- Al3Zr4 (P6/mmm), r2SCAN structure: r2SCAN + Boltzmann transport with a constant relaxation time (remark: this method missed its lab check on Hall coefficients for a constant mean free path; may not be converged) ordinary low-field Hall coefficient R_H for B ∥ a at 295 K (negative for electrons) 1.13 ×10⁻¹⁰ m³/C, 295 K low-field ordinary Hall coefficient (B along c, electrons negative, holes positive) 7.06 ×10⁻¹⁰ m³/C, ordinary R_H at 295 K (low-field limit, directional average, negative if electron-like) 3.11 ×10⁻¹⁰ m³/C
- GaHf2Sb3 (P-4m2), r2SCAN structure: PBEsol + Boltzmann transport with a constant mean free path (remark: the same calculation in r2SCAN missed its lab check; the mean Hall coefficient's sign depends on the scattering that is assumed; so anisotropic that a polycrystal's value can lie far from the mean) ordinary low-field Hall coefficient R_H for B ∥ a at 295 K (negative for electrons) 0.173 ×10⁻¹⁰ m³/C, 295 K low-field ordinary Hall coefficient (B along c, electrons negative, holes positive) 2.22 ×10⁻¹⁰ m³/C, ordinary R_H at 295 K (low-field limit, directional average, negative if electron-like) 0.856 ×10⁻¹⁰ m³/C
- LaPd5 (P6/mmm), r2SCAN structure: r2SCAN + Boltzmann transport with a constant mean free path (remark: this method missed its lab check) ordinary low-field Hall coefficient R_H for B ∥ a at 295 K (negative for electrons) 2.39 ×10⁻¹⁰ m³/C, 295 K low-field ordinary Hall coefficient (B along c, electrons negative, holes positive) 3.36 ×10⁻¹⁰ m³/C, ordinary R_H at 295 K (low-field limit, directional average, negative if electron-like) 2.72 ×10⁻¹⁰ m³/C
- SnRhZr (P-62m), r2SCAN structure: HSE06 + Boltzmann transport with a constant relaxation time (remark: the same calculation in r2SCAN missed its lab check on Hall coefficients for a constant mean free path; so anisotropic that a polycrystal's value can lie far from the mean; numerically unsure, as it hardly conducts in one direction) ordinary low-field Hall coefficient R_H for B ∥ a at 295 K (negative for electrons) 11.0 ×10⁻¹⁰ m³/C, 295 K low-field ordinary Hall coefficient (B along c, electrons negative, holes positive) 28.8 ×10⁻¹⁰ m³/C, ordinary R_H at 295 K (low-field limit, directional average, negative if electron-like) 16.9 ×10⁻¹⁰ m³/C
- Rh2LaP2 (P4/nmm), r2SCAN structure: LAK + Boltzmann transport with a constant relaxation time (remark: the same calculation in r2SCAN missed its lab check on Hall coefficients for a constant mean free path; so anisotropic that a polycrystal's value can lie far from the mean) ordinary low-field Hall coefficient R_H for B ∥ a at 295 K (negative for electrons) 4.82 ×10⁻¹⁰ m³/C, 295 K low-field ordinary Hall coefficient (B along c, electrons negative, holes positive) 3.39 ×10⁻¹⁰ m³/C, ordinary R_H at 295 K (low-field limit, directional average, negative if electron-like) 4.35 ×10⁻¹⁰ m³/C
- rock-salt SnSb (Fm-3m), r2SCAN structure: LAK + Boltzmann transport with a constant relaxation time (remark: the same calculation in r2SCAN missed its lab check on Hall coefficients for a constant mean free path; without dispersion, so weakly bound layers or chains may lie too far apart) initial slope dρ_H/dB of the ordinary Hall resistivity at 295 K (negative if electron-like) -1.87 ×10⁻¹⁰ m³/C
- CrB-type HfAl (Cmcm), r2SCAN structure, axes a < c < b: PBEsol + Boltzmann transport with a constant relaxation time (remark: the same calculation in r2SCAN missed its lab check on Hall coefficients for a constant mean free path; so anisotropic that a polycrystal's value can lie far from the mean) ordinary low-field Hall coefficient R_H for B ∥ a at 295 K (negative for electrons) 10.3 ×10⁻¹⁰ m³/C, weak-field ordinary Hall coefficient at 295 K with the magnetic field along the b axis 0.617 ×10⁻¹⁰ m³/C, 295 K low-field ordinary Hall coefficient (B along c, electrons negative, holes positive) 1.06 ×10⁻¹⁰ m³/C, ordinary R_H at 295 K (low-field limit, directional average, negative if electron-like) 3.98 ×10⁻¹⁰ m³/C
- 1T-titanium ditelluride, r2SCAN structure: PBEsol + Boltzmann transport with a constant relaxation time (remark: the same calculation in r2SCAN missed its lab check on Hall coefficients for a constant mean free path; without dispersion, so weakly bound layers or chains may lie too far apart; the lattice has imaginary phonons at 295 K in one or more functionals; the mean Hall coefficient's sign depends on the scattering that is assumed; so anisotropic that a polycrystal's value can lie far from the mean) ordinary low-field Hall coefficient R_H for B ∥ a at 295 K (negative for electrons) -0.204 ×10⁻¹⁰ m³/C, 295 K low-field ordinary Hall coefficient (B along c, electrons negative, holes positive) 11.7 ×10⁻¹⁰ m³/C, ordinary R_H at 295 K (low-field limit, directional average, negative if electron-like) 3.77 ×10⁻¹⁰ m³/C
- titanium(II) sulfide (TiS) (P-6m2): r2SCAN + Boltzmann transport with electron-phonon scattering (remark: this method missed its lab check on Hall coefficients for a constant mean free path) ordinary low-field Hall coefficient R_H for B ∥ a at 295 K (negative for electrons) 85.0 ×10⁻¹⁰ m³/C, 295 K low-field ordinary Hall coefficient (B along c, electrons negative, holes positive) 58.5 ×10⁻¹⁰ m³/C, ordinary R_H at 295 K (low-field limit, directional average, negative if electron-like) 76.2 ×10⁻¹⁰ m³/C, phonon-limited μ_H at 295 K (from directional averages) 250 cm2/V·s
- Hg2Sr3 (P4/mbm), r2SCAN structure: LAK + Boltzmann transport with a constant mean free path (remark: the same calculation in r2SCAN missed its lab check; a lower, magnetic state may exist; the mean Hall coefficient's sign depends on the scattering that is assumed) ordinary low-field Hall coefficient R_H for B ∥ a at 295 K (negative for electrons) -4.42 ×10⁻¹⁰ m³/C, 295 K low-field ordinary Hall coefficient (B along c, electrons negative, holes positive) 4.46 ×10⁻¹⁰ m³/C, ordinary R_H at 295 K (low-field limit, directional average, negative if electron-like) -1.46 ×10⁻¹⁰ m³/C
- YZn12 (I4/mmm), r2SCAN structure: LAK + Boltzmann transport with a constant mean free path (remark: the same calculation in r2SCAN missed its lab check; the mean Hall coefficient's sign depends on the scattering that is assumed) ordinary low-field Hall coefficient R_H for B ∥ a at 295 K (negative for electrons) -0.795 ×10⁻¹⁰ m³/C, 295 K low-field ordinary Hall coefficient (B along c, electrons negative, holes positive) 4.32 ×10⁻¹⁰ m³/C, ordinary R_H at 295 K (low-field limit, directional average, negative if electron-like) 0.910 ×10⁻¹⁰ m³/C
- zirconium digermanide (ZrGe2) (Cmcm), r2SCAN structure, axes c < a < b: PBEsol + Boltzmann transport with a constant mean free path (remark: the same calculation in r2SCAN missed its lab check; so anisotropic that a polycrystal's value can lie far from the mean) ordinary low-field Hall coefficient R_H for B ∥ a at 295 K (negative for electrons) -27.8 ×10⁻¹⁰ m³/C, weak-field ordinary Hall coefficient at 295 K with the magnetic field along the b axis -4.28 ×10⁻¹⁰ m³/C, 295 K low-field ordinary Hall coefficient (B along c, electrons negative, holes positive) -29.2 ×10⁻¹⁰ m³/C, ordinary R_H at 295 K (low-field limit, directional average, negative if electron-like) -20.4 ×10⁻¹⁰ m³/C
- Cr3Si-type RhNb3, r2SCAN structure: r2SCAN + Boltzmann transport with a constant mean free path (remark: this method missed its lab check; the bands' parts of the mean Hall coefficient nearly cancel, so unequal scattering could change even its sign) initial slope dρ_H/dB of the ordinary Hall resistivity at 295 K (negative if electron-like) 0.607 ×10⁻¹⁰ m³/C
- α-platinum dibismuthide, r2SCAN structure, axes a < b < c: r2SCAN + SOC + Boltzmann transport with a constant relaxation time (remark: the same calculation in r2SCAN missed its lab check on Hall coefficients for a constant mean free path; without dispersion, so weakly bound layers or chains may lie too far apart) ordinary low-field Hall coefficient R_H for B ∥ a at 295 K (negative for electrons) -13.5 ×10⁻¹⁰ m³/C, weak-field ordinary Hall coefficient at 295 K with the magnetic field along the b axis -83.5 ×10⁻¹⁰ m³/C, 295 K low-field ordinary Hall coefficient (B along c, electrons negative, holes positive) -30.7 ×10⁻¹⁰ m³/C, ordinary R_H at 295 K (low-field limit, directional average, negative if electron-like) -42.6 ×10⁻¹⁰ m³/C
- MAX-phase Ti2GeC, r2SCAN structure: LAK + Boltzmann transport with a constant relaxation time (remark: the same calculation in r2SCAN missed its lab check on Hall coefficients for a constant mean free path; a component's sign depends on the scattering that is assumed) ordinary low-field Hall coefficient R_H for B ∥ a at 295 K (negative for electrons) -3.67 ×10⁻¹⁰ m³/C, 295 K low-field ordinary Hall coefficient (B along c, electrons negative, holes positive) -1.05 ×10⁻¹⁰ m³/C, ordinary R_H at 295 K (low-field limit, directional average, negative if electron-like) -2.80 ×10⁻¹⁰ m³/C
- ZrNiAl-type AlPdY, r2SCAN structure: HSE06 + Boltzmann transport with a constant relaxation time (remark: the same calculation in r2SCAN missed its lab check on Hall coefficients for a constant mean free path; may not be converged; so anisotropic that a polycrystal's value can lie far from the mean) ordinary low-field Hall coefficient R_H for B ∥ a at 295 K (negative for electrons) 2.17 ×10⁻¹⁰ m³/C, 295 K low-field ordinary Hall coefficient (B along c, electrons negative, holes positive) 0.484 ×10⁻¹⁰ m³/C, ordinary R_H at 295 K (low-field limit, directional average, negative if electron-like) 1.61 ×10⁻¹⁰ m³/C
- ZnCdPt2 (P4/mmm), r2SCAN structure: LAK + Boltzmann transport with a constant mean free path (remark: the same calculation in r2SCAN missed its lab check) ordinary low-field Hall coefficient R_H for B ∥ a at 295 K (negative for electrons) 0.182 ×10⁻¹⁰ m³/C, 295 K low-field ordinary Hall coefficient (B along c, electrons negative, holes positive) 3.93 ×10⁻¹⁰ m³/C, ordinary R_H at 295 K (low-field limit, directional average, negative if electron-like) 1.43 ×10⁻¹⁰ m³/C
- RuLuB4 (Pbam), r2SCAN structure, axes c < a < b: LAK + Boltzmann transport with a constant relaxation time (remark: the same calculation in r2SCAN missed its lab check on Hall coefficients for a constant mean free path) ordinary low-field Hall coefficient R_H for B ∥ a at 295 K (negative for electrons) -3.70 ×10⁻¹⁰ m³/C, weak-field ordinary Hall coefficient at 295 K with the magnetic field along the b axis -5.18 ×10⁻¹⁰ m³/C, 295 K low-field ordinary Hall coefficient (B along c, electrons negative, holes positive) -9.77 ×10⁻¹⁰ m³/C, ordinary R_H at 295 K (low-field limit, directional average, negative if electron-like) -6.22 ×10⁻¹⁰ m³/C
- Pb3Ca (Pm-3m): RPBE + Boltzmann transport with electron-phonon scattering (remark: the same calculation in r2SCAN missed its lab check on Hall coefficients for a constant mean free path; the lattice has imaginary phonons at 295 K in one or more functionals; may not be converged; the phonons aren't converged) initial slope dρ_H/dB of the ordinary Hall resistivity at 295 K (negative if electron-like) -8.41 ×10⁻¹⁰ m³/C, phonon-limited Hall mobility μ_H at 295 K 29 cm2/V·s
- CaRh6As4 (P-6m2), r2SCAN structure: r2SCAN + Boltzmann transport with a constant mean free path (remark: this method missed its lab check; the bands' parts of the mean Hall coefficient nearly cancel, so unequal scattering could change even its sign) ordinary low-field Hall coefficient R_H for B ∥ a at 295 K (negative for electrons) -1.16 ×10⁻¹⁰ m³/C, 295 K low-field ordinary Hall coefficient (B along c, electrons negative, holes positive) 2.11 ×10⁻¹⁰ m³/C, ordinary R_H at 295 K (low-field limit, directional average, negative if electron-like) -0.068 ×10⁻¹⁰ m³/C
- rock-salt zirconium monocarbide, r2SCAN structure: LAK + Boltzmann transport with a constant relaxation time (remark: the same calculation in r2SCAN missed its lab check on Hall coefficients for a constant mean free path; the mean Hall coefficient's sign depends on the scattering that is assumed) initial slope dρ_H/dB of the ordinary Hall resistivity at 295 K (negative if electron-like) -1.87 ×10⁻¹⁰ m³/C
- PtBa (P63/mmc), r2SCAN structure: PBEsol + Boltzmann transport with a constant mean free path (remark: the same calculation in r2SCAN missed its lab check; a component's sign depends on the scattering that is assumed) ordinary low-field Hall coefficient R_H for B ∥ a at 295 K (negative for electrons) -10.7 ×10⁻¹⁰ m³/C, 295 K low-field ordinary Hall coefficient (B along c, electrons negative, holes positive) 11.7 ×10⁻¹⁰ m³/C, ordinary R_H at 295 K (low-field limit, directional average, negative if electron-like) -3.26 ×10⁻¹⁰ m³/C
- Sc2Pd (Fd-3m), r2SCAN structure: HSE06 + Boltzmann transport with a constant mean free path (remark: the same calculation in r2SCAN missed its lab check; it has a gap, or nearly one, in some functional, so may be no metal) initial slope dρ_H/dB of the ordinary Hall resistivity at 295 K (negative if electron-like) 1.60 ×10⁻¹⁰ m³/C
- LiGe (I41/amd), r2SCAN structure: PBEsol + Boltzmann transport with a constant relaxation time (remark: the same calculation in r2SCAN missed its lab check on Hall coefficients for a constant mean free path) ordinary low-field Hall coefficient R_H for B ∥ a at 295 K (negative for electrons) 7.95 ×10⁻¹⁰ m³/C, 295 K low-field ordinary Hall coefficient (B along c, electrons negative, holes positive) 3.09 ×10⁻¹⁰ m³/C, ordinary R_H at 295 K (low-field limit, directional average, negative if electron-like) 6.33 ×10⁻¹⁰ m³/C
- Zr3Te (I-4), r2SCAN structure: LAK + Boltzmann transport with a constant mean free path (remark: the same calculation in r2SCAN missed its lab check) ordinary low-field Hall coefficient R_H for B ∥ a at 295 K (negative for electrons) -0.947 ×10⁻¹⁰ m³/C, 295 K low-field ordinary Hall coefficient (B along c, electrons negative, holes positive) 6.57 ×10⁻¹⁰ m³/C, ordinary R_H at 295 K (low-field limit, directional average, negative if electron-like) 1.56 ×10⁻¹⁰ m³/C
- titanium arsenide (TiAs) (P63/mmc), r2SCAN structure: LAK + Boltzmann transport with a constant relaxation time (remark: the same calculation in r2SCAN missed its lab check on Hall coefficients for a constant mean free path) ordinary low-field Hall coefficient R_H for B ∥ a at 295 K (negative for electrons) -0.292 ×10⁻¹⁰ m³/C, 295 K low-field ordinary Hall coefficient (B along c, electrons negative, holes positive) -1.84 ×10⁻¹⁰ m³/C, ordinary R_H at 295 K (low-field limit, directional average, negative if electron-like) -0.807 ×10⁻¹⁰ m³/C
- C15b Laves phase SnCu4Mg, r2SCAN structure: r2SCAN + Boltzmann transport with a constant mean free path (remark: this method missed its lab check; the mean Hall coefficient's sign depends on the scattering that is assumed; the bands' parts of the mean Hall coefficient nearly cancel, so unequal scattering could change even its sign) initial slope dρ_H/dB of the ordinary Hall resistivity at 295 K (negative if electron-like) 3.72 ×10⁻¹⁰ m³/C
- TaRhP (Pnma), r2SCAN structure, axes b < a < c: PBEsol + Boltzmann transport with a constant mean free path (remark: the same calculation in r2SCAN missed its lab check) ordinary low-field Hall coefficient R_H for B ∥ a at 295 K (negative for electrons) -0.779 ×10⁻¹⁰ m³/C, weak-field ordinary Hall coefficient at 295 K with the magnetic field along the b axis -5.34 ×10⁻¹⁰ m³/C, 295 K low-field ordinary Hall coefficient (B along c, electrons negative, holes positive) -3.19 ×10⁻¹⁰ m³/C, ordinary R_H at 295 K (low-field limit, directional average, negative if electron-like) -3.10 ×10⁻¹⁰ m³/C
- AuLaSb2 (P4/nmm), r2SCAN structure: PBEsol + Boltzmann transport with a constant mean free path (remark: the same calculation in r2SCAN missed its lab check; without dispersion, so weakly bound layers or chains may lie too far apart; the mean Hall coefficient's sign depends on the scattering that is assumed; so anisotropic that a polycrystal's value can lie far from the mean) ordinary low-field Hall coefficient R_H for B ∥ a at 295 K (negative for electrons) 4.32 ×10⁻¹⁰ m³/C, 295 K low-field ordinary Hall coefficient (B along c, electrons negative, holes positive) 3.28 ×10⁻¹⁰ m³/C, ordinary R_H at 295 K (low-field limit, directional average, negative if electron-like) 3.97 ×10⁻¹⁰ m³/C
- YPdIn (P-62m), r2SCAN structure: r2SCAN + SOC + Boltzmann transport with a constant relaxation time (remark: the same calculation in r2SCAN missed its lab check on Hall coefficients for a constant mean free path; may not be converged; so anisotropic that a polycrystal's value can lie far from the mean) ordinary low-field Hall coefficient R_H for B ∥ a at 295 K (negative for electrons) 1.97 ×10⁻¹⁰ m³/C, 295 K low-field ordinary Hall coefficient (B along c, electrons negative, holes positive) 14.9 ×10⁻¹⁰ m³/C, ordinary R_H at 295 K (low-field limit, directional average, negative if electron-like) 6.29 ×10⁻¹⁰ m³/C
- Ga2Pd2La (P4/nmm), r2SCAN structure: PBEsol + Boltzmann transport with a constant mean free path (remark: the same calculation in r2SCAN missed its lab check; a lower, magnetic state may exist; the mean Hall coefficient's sign depends on the scattering that is assumed; so anisotropic that a polycrystal's value can lie far from the mean) ordinary low-field Hall coefficient R_H for B ∥ a at 295 K (negative for electrons) -2.21 ×10⁻¹⁰ m³/C, 295 K low-field ordinary Hall coefficient (B along c, electrons negative, holes positive) 0.646 ×10⁻¹⁰ m³/C, ordinary R_H at 295 K (low-field limit, directional average, negative if electron-like) -1.25 ×10⁻¹⁰ m³/C
- Pd2YSi (Pnma), r2SCAN structure, axes c < b < a: HSE06 + Boltzmann transport with a constant mean free path (remark: the same calculation in r2SCAN missed its lab check; so anisotropic that a polycrystal's value can lie far from the mean) ordinary low-field Hall coefficient R_H for B ∥ a at 295 K (negative for electrons) -3.66 ×10⁻¹⁰ m³/C, weak-field ordinary Hall coefficient at 295 K with the magnetic field along the b axis 2.88 ×10⁻¹⁰ m³/C, 295 K low-field ordinary Hall coefficient (B along c, electrons negative, holes positive) -8.32 ×10⁻¹⁰ m³/C, ordinary R_H at 295 K (low-field limit, directional average, negative if electron-like) -3.03 ×10⁻¹⁰ m³/C